DFT-HSE06 predicts that GaSbO4 in P-421m has a calculated minimum direct energy gap of 2.64 eV.